## Sn3Ge3C4 (No. 160)
r²SCAN results
ΔHf: 0.91 eV/atom

## Cu2ZnIn2Se2S3 (No. 8)
HSE results
ΔHf: -0.67 eV/atom

## Zr2Rh3Si (No. 166)
HSE results
remark: doubtful: it includes the strain energy of another functional's geometry
ΔHf: -1.07 eV/atom

## Ca2BrCl7 (P1)
optB88-vdW results
ΔHf: -1.70 eV/atom

## GaAl2N3 (No. 71)
PET-OMAD-S (machine-learned potential) results
ΔHf: -0.97 eV/atom

## CdZn5Se2Te4 (No. 156)
PET-OMAD-S (machine-learned potential) results
ΔHf: -0.46 eV/atom

## KNa2P (No. 225)
RPA@r²SCAN results
remark: doubtful: it includes the strain energy of another functional's geometry
ΔHf: -0.42 eV/atom

## Cd2Zn2S3Se (No. 35)
r²SCAN results
ΔHf: -0.86 eV/atom